Simulation summary

Within r2SCAN, Ho6P5 (space group C2/m) is found to have a density of 7.25 g/cm³, an energy above competing phases of 0 meV/atom and a states at Fermi level of 0.22 per eV per atom.